crystal; theory; result
Si: silicon with 1 C, 1 N and 2 H added, and 1 Si removed, in charge state −1, structure 3f1611; PBEsol; ΔE vs. initial structure -1.47 eV
OV⁰ in 3C-SiC at (+0.5, +0.5, 0)% strain; ΔSCF r2SCAN; zero-phonon transition energy 1.119 eV